* pristine α-Al$_2$O$_3$(1$\bar{1}$02), etch step Cl2(g) → Cl (on 1 Al) + Cl (on 1 O) (Cl2 breaking its Cl-Cl bond), periodic slab with a lateral area of 1.22 nm²: HSE06-D3(BJ)//r2SCAN+rVV10 calculated pre-reaction bandgap of the thin slab with surface states 5.74 eV, highest occupied level of the slab relative to the vacuum level before reaction -7.38 eV, slab LUMO energy vs. vacuum before the reaction step -1.64 eV, calculated thin-slab band gap including surface states at the transition state 3.41 eV, calculated band gap of the thin slab with adsorbed products, including surface states 3.88 eV
* α-cristobalite SiO2(101) with 4.9 single silanols per nm², reaction O-AlMe2* + AcOH → O-AlMe(OAc)* + CH4 (co-reactant's ligand exchange; following O-H* + AlMe3 → O-AlMe2* + CH4; the grafted Al is bonded to one O and one OH of the surface), 1.63 nm² cell: HSE06-D3(BJ)//r2SCAN+rVV10 calculated pre-reaction bandgap of the thin slab with surface states included 5.94 eV, highest occupied level of the slab relative to the vacuum level before the reaction -7.31 eV, energy of the slab's lowest unoccupied state relative to the vacuum level before reaction -1.37 eV, calculated band gap of the thin slab at the transition state (surface states included) 6.03 eV, calculated thin-slab band gap including surface states after the reaction and removal of any gaseous product 6.57 eV, E$_{HOMO}$ − E$_{vac}$ of the slab after the reaction step with any gaseous product removed -7.78 eV
* β-Si3N4(0001) with 6.0 F and 6.0 NH per nm², etch step (*N)2SiF2 + H(g) → (*N)SiF2• + *NH (H• breaking the Si-N back bond, from the N side; once the site has reacted with 1 HF; the site also has a dative bond to *NH2), 1.50 nm² cell: r2SCAN+rVV10 (remark: one edge is a state of the slab's back) calculated pre-reaction bandgap of the thin slab with surface states 4.61 eV, calculated thin-slab band gap including surface states after the reaction step and removal of any gaseous product 0.07 eV
* hydrogen-terminated germanium (111) with one Ge-H bond per top-layer atom, etch step (*Ge)GeH2F + H2O(g) → *GeH + GeH2F(OH)(g) (H2O breaking the last Ge-Ge back bond), periodic slab with a lateral area of 1.25 nm²: HSE06-D3(BJ)//r2SCAN+rVV10 (remark: its k-points omit Γ, so the gap may be too wide) calculated pre-reaction bandgap of the thin slab with surface states 1.82 eV, highest occupied level of the slab relative to the vacuum level before reaction -5.00 eV, slab LUMO energy vs. vacuum before the reaction step -3.18 eV, calculated thin-slab band gap including surface states at the transition state 1.80 eV, calculated thin-slab band gap including surface states after the reaction step and removal of any gaseous product 1.82 eV, vacuum-referenced energy of the slab's highest occupied state after reaction and desorption of any volatile product -4.87 eV
* Si0.5Ge0.5(100)-(2×1), with one H on each dimer atom, etch step (*Ge)2(*SiH)Ge• + CH3Cl(g) → (*Ge)2(*SiH)GeCl + CH3(g) (the dangling bond taking Cl from CH3Cl), 1.22 nm² cell: HSE06-D3(BJ)//r2SCAN+rVV10 (remark: its k-points omit Γ, so the gap may be too wide; one random arrangement of the alloy) calculated pre-reaction bandgap of the thin slab with surface states 1.24 eV, highest occupied level of the slab relative to the vacuum level before reaction -5.15 eV, slab LUMO energy vs. vacuum before the reaction step -3.92 eV, calculated thin-slab band gap including surface states at the transition state 1.35 eV, calculated thin-slab band gap including surface states after the reaction step and removal of any gaseous product 2.05 eV, vacuum-referenced energy of the slab's highest occupied state after reaction and desorption of any volatile product -5.59 eV
* GaN(10$\bar{1}$0) with every surface Ga capped by one NH$_2$ and every surface N by one H, reaction N-GaCl2* + NH3 → N-GaCl(NH2)* + HCl (co-reactant's ligand exchange; following N-H* + GaCl3 → N-GaCl2* + HCl; the grafted Ga is bonded to one N and one NH2 of the surface), periodic cell with a 0.99 nm² cross section: HSE06-D3(BJ)//r2SCAN+rVV10 calculated pre-reaction bandgap of the thin slab with surface states included 3.58 eV, highest occupied level of the slab relative to the vacuum level before the reaction -6.44 eV, energy of the slab's lowest unoccupied state relative to the vacuum level before reaction -2.86 eV, calculated thin-slab band gap including surface states after the reaction and removal of any gaseous product 3.57 eV, E$_{HOMO}$ − E$_{vac}$ of the slab after the reaction step with any gaseous product removed -5.98 eV, energy of the slab's lowest unoccupied state relative to the vacuum level after reaction and removal of any gas-phase product -2.41 eV
* H-terminated Si(100)-(2×1) with one H per dimer atom, reaction Si-H* + B(OiPr)3 → Si-B(OiPr)2* + iPrOH (ligand exchange on a hydrogen-ended surface), periodic cell with a 1.18 nm² cross section: HSE06-D3(BJ)//r2SCAN+rVV10 (remark: its k-points omit Γ, so the gap may be too wide) calculated pre-reaction bandgap of the thin slab with surface states included 2.12 eV, highest occupied level of the slab relative to the vacuum level before the reaction -5.50 eV, energy of the slab's lowest unoccupied state relative to the vacuum level before reaction -3.38 eV, calculated band gap of the thin slab at the transition state (surface states included) 2.11 eV, calculated thin-slab band gap including surface states after the reaction and removal of any gaseous product 2.13 eV, E$_{HOMO}$ − E$_{vac}$ of the slab after the reaction step with any gaseous product removed -4.95 eV